DFT results

crystal	symmetry	method	theoretical VBM–CBM gap [eV]
Ra2CdH6	Fm-3m	DFT (r2SCAN)	2.16
monoclinic Cu$_{2}$AgNa$_{3}$O$_{6}$	C2/m, #12	hybrid DFT (HSE06)	2.40